{"compound": "cubic yttrium carbonate", "space_group": "I2₁3", "method": "r2SCAN+SOC", "energy separation of the spin-split valence bands [meV]": 0.00, "conduction band spin-splitting energy [meV]": 7}
{"compound": "monoclinic Tl₂HgSiF₆", "space_group": "C2/m", "method": "r2SCAN+SOC", "energy separation of the spin-split valence bands [meV]": 0.00, "linear spin-splitting coefficient for holes [eV Å]": 0.00, "conduction band spin-splitting energy [meV]": 0.00, "conduction-band spin-splitting coefficient α [eV Å]": 0.00}